With r²SCAN on HSE06 geometries, we obtain for a Pt interstitial defect in c-elemental silicon (charge +1, spin 1/2, about C2h symmetry, nucleus: Si with 4 Si at 2.32 to 2.36 Å, 2.32 Å from the atom with the most spin, mean of 2 alike) (remark: probably depends on the cell's size; the isotropic part lacks core polarization) a ²⁹Si Fermi contact term of 2.37 MHz and an axial spin-dipolar term b of the ²⁹Si A-tensor (A∥ = a_iso + 2b) of -0.76 MHz.